Within DFT (PBEsol), YCu2Si2 [#139] is found to have a bulk elastic modulus of 129 GPa.
Fe3O2(O2)3 [#148] was studied in r²SCAN+U, where its bulk elastic modulus equals 133 GPa.
Within r²SCAN+rVV10, CsLiF2 [#15] is found to have a bulk elastic modulus of 36 GPa.
Within r2SCAN meta-GGA, GaHf3N2 [#194] is found to have a bulk elastic modulus of 197 GPa.